Computed values

Within one-shot HSE06 on r2SCAN+rVV10 orbitals and geometries, a slab model of the monoclinic Hf0.5Zr0.5O2 (010) surface (P21/c, free-standing, 6 cation layers) (Hf and Zr in alternate planes, with 3 H2O taken up on each face per 27 Å² cell) (remark: not checked against measurements) is found to have an E_form from bulk monoclinic P21/c and free molecular H2O at 0 K of -108.8 meV per cation.
Within LDA on r2SCAN+rVV10 geometries, a substrate-free HfO2 film 6 cation layers thick, cut parallel to the (101) plane of the tetragonal P42/nmc crystal (indexed on a 3.6 × 3.6 × 5.2 Å cell, with 2 H2O taken up on each face per 45 Å² cell) (remark: not checked against measurements) is found to have an E_form from bulk monoclinic P21/c and free molecular H2O at 0 K of 146.5 meV per cation and an E(parent bulk) − E(monoclinic P21/c bulk) of 114.6 meV per cation.
a substrate-free ZrO2 film 8 cation layers thick, cut parallel to the (110) plane of the tetragonal P42/nmc crystal (indexed on a 3.6 × 3.6 × 5.2 Å cell, with 2 H2O taken up on each face per 26 Å² cell) was studied in PBEsol on r2SCAN+rVV10 geometries (remark: not checked against measurements), where its E_form from bulk monoclinic P21/c and free molecular H2O at 0 K equals 18.2 meV per cation and its E(parent bulk) − E(monoclinic P21/c bulk) equals 78.7 meV per cation.